When the reaction Ru(tmm)(CO)3 → Ru(tmm)(CO)2* + CO (Ru(tmm)(CO)3 = tricarbonyl(trimethylenemethane)ruthenium) on Si-H-terminated α-cristobalite SiO2(101) (4.9 groups/nm²) (1.63 nm² cell) is calculated with r2SCAN+rVV10 (remark: this method missed its lab check on barriers; a higher saddle may lie on the way), the activation barrier (from the adsorbed state) is 1.89 eV and the transition-state energy (relative to the separated reactants) is 1.47 eV. When the etch step (*O)(*Si)(*SiF)SiF + HF(g) → (*Si)(*SiF)SiF2···*OH (HF adding across the Si-O back bond; O inserted in one of its back bonds) on (2×1) Si(100) with one fluorine atom chemisorbed on each atom of the surface dimers (1.18 nm² cell) is calculated with HSE06-D3(BJ)//r2SCAN+rVV10 (remark: r2SCAN+rVV10 missed its lab check on barriers), the activation barrier (from the adsorbed state) is 1.21 eV, the transition-state energy (relative to the separated reactants) is 0.87 eV and the reverse barrier is 0.45 eV.